Computed values

Compound & Symmetry & Functional & Bulk modulus [GPa] \\
\hline
trigonal TiTaN & P3m1 & DFT (PBEsol) & 247 \\
tetragonal ScSnTe & P4/nmm & PET-MAD-S 1.6 (machine-learned potential) & 63 \\
tetragonal SrRuRhSi$_{2}$ & I-4m2 & PET-MAD-S 1.6 (machine-learned potential) & 78 \\
tetragonal Co$_{2}$Ni$_{7}$PtPd$_{2}$ & I4mm & PET-OMat-S (machine-learned potential) & 191 \\
monoclinic CaLaPdAg & Pm & DFT (r2SCAN) & 54 \\
tetragonal Ba$_{2}$Au$_{3}$Zn$_{4}$Ge & P-4m2 & DFT (PBEsol) & 66 \\
monoclinic Ta$_{4}$Mo$_{3}$ & C2/m & EAM (force field) & 216 \\
orthorhombic In$_{2}$GaAl$_{2}$As$_{5}$ & Imm2 & DFT (PBEsol) & 65 \\
Zr2Ti4TaMoGe4 & I4mm & DFT (PBEsol) & 158 \\
cubic K$_{3}$NaH$_{4}$ & Pm-3m & DFT (LDA) & 19 \\
monoclinic Hf$_{2}$ZrSnS$_{8}$ & Pm & PET-OMAD-S+D3(BJ) (machine-learned potential) & 46 \\
tetragonal Zr$_{4}$Ti$_{4}$Cu$_{3}$Ag & I4mm & DFT (PBEsol) & 120 \\
monoclinic MgV$_{2}$O$_{2}$F$_{8}$ & C2/m & MACE-MPA-0+D3(BJ) (machine-learned potential) & 16 \\
Hg6TeSSe4 & Cm & Stillinger-Weber (force field) & 52 \\
MgZnPt3Si & R3m & DFT (r2SCAN) & 172 \\
triclinic InGa$_{3}$Al$_{4}$Sb$_{4}$As$_{4}$ & P1 & PET-OMAD-S (machine-learned potential) & 55 \\
tetragonal Ti$_{2}$PdCu$_{2}$ & P4/nmm & PET-MAD-S 1.6 (machine-learned potential) & 138 \\
tetragonal Cs$_{2}$Rb$_{2}$Cd$_{4}$SbAs$_{3}$ & I4mm & DFT (r2SCAN) & 21 \\
Cs2HfBrCl4I & I4mm & DFT (r2SCAN) & 11 \\
Mg4Zr4ZnCd & Cmmm & hybrid DFT (HSE06) & 68 \\
tetragonal B$_{2}$NP & P-4m2 & PET-OMat-S (machine-learned potential) & 221 \\
orthorhombic Ba$_{4}$PBr$_{5}$ & Immm & MACE-MPA-0+D3(BJ) (machine-learned potential) & 24 \\
orthorhombic RbKCdSi & Amm2 & DFT (r2SCAN) & 17 \\
orthorhombic Y$_{3}$RhO$_{7}$ & C222$_{1}$ & SevenNet-l3i5 (machine-learned potential) & 136 \\
orthorhombic Sc$_{3}$AsSeS & Imm2 & DFT (r2SCAN) & 93 \\
orthorhombic NiPtAl & Pnma & PET-OMat-S (machine-learned potential) & 186 \\
monoclinic V$_{3}$SnGe$_{5}$ & C2 & PET-OMat-S (machine-learned potential) & 131 \\
triclinic BiSbAsP & P1 & MACE-MPA-0 (machine-learned potential) & 35 \\
MnP-type ZrTe & Pnma & DFT (r2SCAN) & 91 \\
ZnPb3Se4 & Pm-3m & DFT (LDA) & 62 \\
monoclinic CaAlGeO$_{4}$F & C2/c & hybrid DFT (HSE06) & 121 \\
monoclinic HfZrV$_{2}$S$_{8}$ & C2/m & rVV10 & 42 \\